Q: What does HSE06 give for an Ag dopant on a Ga site in zinc-blende GaAs (space group F4̄3m) (defect charge of -2)?
A: The d(Ag–As) for the 4 closest As atoms is 2.51 angstrom and the Ag–As bond-stretching force constant (4 nearest As neighbours) is 5.0 eV/Å².